Within r2SCAN, CsZn2BO3Cl2 [R32] (-1% biaxial strain in the (0001) plane) is found to have a lowest optical phonon at the zone centre (negative if imaginary) of 33.14 cm⁻¹. CuPSe [Pnma] was studied in PBEsol (remark: without LO-TO splitting), where its highest zone-center phonon frequency equals 410 cm⁻¹. Mg1 Sn1 Te2 [R$\bar{3}$m, #166] (at 1 GPa) was studied in r2SCAN, where its lowest optical phonon at the zone centre (negative if imaginary) equals 47.05 cm⁻¹. ordered Mg$_{0.5}$Cd$_{0.25}$Hg$_{0.25}$Se [Pm, #6] was studied in r2SCAN, where its bulk modulus equals 26 GPa. Within r2SCAN, Co1 Rb1 Se2 [I$\bar{4}$m2, #119] is found to have a density of states within about 0.2 eV of the Fermi level of 0.841 states/eV per atom. C2 Si1 Ti1 [P6$_3$mc, #186] was studied in PBEsol, where its bulk modulus equals 187 GPa. In1 Na2 Sb1 Te4 [P2/m, #10] was studied in LAK (remark: doubtful: the gap is so narrow that the bands may be crossed or inverted), where its calculated smallest direct gap equals 0.855 eV. Within r2SCAN, ordered Ga$_{0.75}$Al$_{0.25}$P$_{0.5}$Sb$_{0.5}$ [P3m1, #156] is found to have a lattice constant a of 4.091 Å, a lattice constant c of 13.55 Å, a density of 4.580 g/cm³, a mean distance to the nearest neighbour of 2.449 Å, a shortest distance from Sb to its first shell of neighbours of 2.572 Å and a longest distance from Sb to its first shell of neighbours of 2.652 Å.